Calculated properties

According to r2SCAN+U, TiKF₄ [Cmcm, #63] has a net spin moment of 0.00 μB/atom.